DFT results

r2SCAN+rVV10 predicts that the reaction O-H* + Ta(NMe2)5 → O-Ta(NMe2)4* + HNMe2 (first ligand exchange) on wurtzite ZnO(10-10) with a hydroxylated surface: terminal OH 3.0 nm⁻², bridging OH 3.0 nm⁻², H2O 3.0 nm⁻² (lateral cell area of 1.34 nm²) has a zero-point energy correction to the adsorption energy before reaction of -0.02 eV and a ZPE correction to the reaction energy, separated reactants → separated products of 0.03 eV.
r2SCAN+rVV10 predicts that the etch step (*Si)3CH + F(g) → (*Si)3C• + HF(g) (F• taking H) on 4H-SiC(000-1), with one H on each top C atom (0.98 nm² cell) (remark: on the hexagonally stacked one of this polytype's two terraces; the gas has taken charge in one state, which semilocal DFT tends to put too low) has a zero-point correction to the adsorption energy before reaction of -0.02 eV.